crystal; symmetry; case; theory; remark; result
SrMg₃C₈; No. 8; -; r²SCAN; -; conduction-band effective mass 0.53 m₀
BaMg4Ge2Si; P4/mmm; -; HSE; -; electronic density of states near the Fermi level (within about 0.4 eV) 0.120 states/eV per atom
Zn₇S₄Se₃; No. 8; neutral vacancy on the Se sublattice (VSe) (site 2 of 3), 28-atom supercell; HSE; -; "theoretical widest DOS gap near the Fermi level E_F 2.125 eV; theoretical E_LUMO − E_HOMO 2.125 eV"
SrNiCuSi(112̄0) surface; No. 160; d_slab = 6.1 Å; HSE; -; theoretical electronic band gap 0.00 eV
SrRuOsO₆(112̄0) surface; No. 149; d_slab = 7.9 Å; HSE; doubtful; E_vac − E_VBM 5.82 eV
Y₃IrPd₂Al₃; No. 157; neutral Y on the Al site (YAl), 27-atom supercell; r²SCAN; -; electronic density of states near the Fermi level (within about 0.4 eV) 0.652 states/eV per atom
WSnS₃Te(0 1 0) surface; No. 44; d_slab = 8.7 Å; vdW-DF2; -; conduction band minimum below the vacuum level 4.60 eV
YIrBi; No. 157; neutral vacancy on the Bi sublattice (VBi), 27-atom supercell, referenced to the pure elements; GGA-PBEsol; -; E_form 2.16 eV
Fe9PtPd2; P-3m1; -; PBEsol+SOC; -; magnetic moment 2.04 μB per atom
V5Se4; I4/m; -; MACE-MPA-0 (machine-learned potential); -; atomic volume 16.0 Å^3/atom
HfSeH₂; No. 166; two-dimensional (2D) nanosheet, 1 ML; HSE06+D3; -; "z_max − z_min of the atomic positions 6.498 Å; a-axis lattice constant 3.458 Å"
Cd₃Zn₃TeS₃Se₂; No. 8; neutral native Se interstitial (Seᵢ), 36-atom supercell, referenced to the pure elements; GGA-PBEsol; -; E_form 1.58 eV